YAl2In2N5 (R3m), neutral Al-on-In antisite (site 2 of 2), 40-atom cell, from the pure elements
functional: LDA
energy of formation: -2.36 eV

ordered Ga<sub>0.5</sub>Al<sub>0.5</sub>N(010) slab (Cm), d<sub>slab</sub> = 6.3 Å
functional: PBE
ionization potential (IP): 5.86 eV